Formula & Symmetry & Method & Result \\
\hline
Cs2AgBr3Cl & Amm2 & r2SCAN+rVV10 & volume 40 Å³ per atom \\
Ca2Au3Ga & Fmmm & r²SCAN & unscreened plasma energy of free electrons 5.07 eV; least unscreened plasma energy over polarisations 5.01 eV; lowest plasmon 11.32 eV; plasmonic quality −ε1/ε2 at 633 nm 1.1; sunlight absorbed by an opaque piece 32 %; daylight through a 10 nm film 45 % \\
La6Co2Sn & C2/m & r²SCAN & volume 29 Å³ per atom \\
Sr2AuP & R3m & r2SCAN+rVV10 & volume 31 Å³ per atom \\
C14H15N3OS & P21 & r2SCAN+SOC & valence spin splitting 0.00 meV; conduction spin splitting 0.00 meV \\
SrBiCoRuO6 & Pc & r2SCAN+U & quadrupole coupling size (Bi) 208 MHz; highest NQR line (Bi) 34.1 MHz; field gradient Vzz (Co) 9.01 ×10²¹ V/m²; field gradient's asymmetry (Co) 0.51; quadrupole coupling size (Co) 91.5 MHz; highest NQR line (Co) 19.1 MHz \\
Cs3In2I5Br2 & I4/mmm & r2SCAN+rVV10 & volume 45 Å³ per atom \\
Sc4NiZn2Ga & R-3m & r²SCAN & interband ε2 (0.5 eV) 71; interband ε2 (0.75 eV) 20; interband ε2 (1 eV) 11; interband ε2 (1.25 eV) 10; interband ε2 (1.5 eV) 15; interband ε2 (2 eV) 15 \\